Simulation summary

rhombohedral Bi$_{2}$Te$_{2}$S in R$\bar{3}$m, under biaxial strain of +1.6% in the (0001) plane, other dimensions fixed
functional: CHGNet 0.3.0+D3(BJ) (machine-learned potential)
total energy per atom referenced to zero strain: 3.315 meV/atom
mean in-plane stress σ$_{∥}$ (positive = tensile): 0.848 GPa

cubic Mg$_{4}$ZrN$_{4}$ in P$\bar{4}$3m, biaxial ε$_{∥}$ = +1.5%, (001) plane
functional: PBE0@PBE
theoretical energy band gap: 4.06 eV